Compound  Space group  Case  Theory  Remark  Result
AgNCO  P2_1/m  H_{O}, sublattice concentration 1/8  rVV10  -  net spin moment of the cell 1 μB; largest spin moment on one atom 0.119 μB
ordered MnClBr0.5I0.5  Cm  Ag_{Mn} (next to 3 Br and 3 Cl), sublattice concentration 1/8  LDA  doubtful: the moment doesn't fit the electron count, so bands are partly filled on this k-mesh  net spin moment of the cell 4.72 μB; largest spin moment on one atom 4.258 μB
zinc blende indium mononitride  -  Na_{In}, sublattice concentration 1/16  r2SCAN  -  net spin moment of the cell 2.065 μB; largest spin moment on one atom 0.351 μB
Ga3Al4N7  C2/m  neutral Al vacancy (site 1 of 2), 42-atom cell  BEEF-vdW  doubtful: the moment doesn't fit the electron count, so bands are partly filled on this k-mesh  net spin moment of the cell 2.01 μB; largest spin moment on one atom 0.157 μB
Mg3Cd3S4Te2  P3m1  I_{Te} (next to 1 Cd and 3 Mg), sublattice concentration 1/8  LDA  doubtful  net spin moment of the cell 0.000 μB; largest spin moment on one atom 0.000 μB
ordered Hf0.5Zr0.5S0.5Se1.5  P2/m  V_{Se}⁰ (site 3 of 3), cell size N_atoms = 24  LDA  doubtful: the moment doesn't fit the electron count, so bands are partly filled on this k-mesh  net spin moment of the cell 1.575 μB; largest spin moment on one atom 0.423 μB
WMoS3Se  P-3m1  As substituting for Se, 1 in 6  rVV10  doubtful  net spin moment of the cell 0.337 μB; largest spin moment on one atom 0.057 μB
LiFeW2O8  C2/c  Ni_{Fe}, sublattice concentration 1/4  r2SCAN  not the ground state; doubtful: two programs disagree under PBEsol  net spin moment of the cell 16 μB
columbite-type tin(IV) oxide  -  Na_{Sn}, sublattice concentration 1/8  PBEsol  -  net spin moment of the cell 3 μB; largest spin moment on one atom 0.391 μB
dimagnesium silicate  Fd-3m  Mn_{Si}, sublattice concentration 1/8  PBEsol+SOC  -  net spin moment of the cell 2.998 μB; largest spin moment on one atom 2.568 μB; largest orbital moment on one atom, in size 0.181 μB
Sc2Bi3SbTe9  Cm  Zr substituting for Bi (site 1 of 3), 16.7% Zr  r²SCAN+D3(BJ)  -  net spin moment of the cell 1 μB; largest spin moment on one atom 0.600 μB
Ga3Al5P4As4  R3m  neutral P vacancy (site 3 of 4), 48-atom cell  LDA  doubtful  net spin moment of the cell 0.357 μB; largest spin moment on one atom 0.031 μB
Ba2AuP  R3m  S_{P}, sublattice concentration 1/7  r2SCAN  doubtful  net spin moment of the cell 0.241 μB; largest spin moment on one atom 0.010 μB
barium titanium oxide  Amm2  Ir_{Ti}, with 12.5% iridium  r2SCAN  -  net spin moment of the cell 1 μB; largest spin moment on one atom 0.453 μB
LT-TiPtGe  -  Rh_{Ge}, sublattice concentration 1/8  r²SCAN+D3(BJ)  doubtful  net spin moment of the cell 0.982 μB; largest spin moment on one atom 0.574 μB
RbCrSe2  R-3m  Cr_{i}⁰, cell size N_atoms = 28  PBEsol  -  net spin moment of the cell 19 μB; largest spin moment on one atom 3.040 μB